MACE-MPA-0 (machine-learned potential) predicts that cubic HgO6OsSr2 (Fm-3m) has a C11 of 180.0 GPa, a C12 of 83.44 GPa and a C44 of -515.0 GPa.